Calculated properties

DFT-r2SCAN run on Ti5N4 (space group I4/m), (001) surface (remark: on (001), next to Ti) finished: r2SCAN activation energy for H2 dissociation from the gas phase = 0.19 eV, r²SCAN barrier height ΔE‡ for dissociating adsorbed H2 = 0.35 eV, TS energy for H2 bond scission calculated with the r2SCAN meta-GGA = 0.19 eV, r²SCAN co-adsorption energy of adjacent H2 fragments = -0.75 eV
r²SCAN+U+rVV10 run on Ni5O6 (space group C2/m) finished: theoretical density = 6.19 g/cc, formation energy with respect to competing phases = 57 meV/atom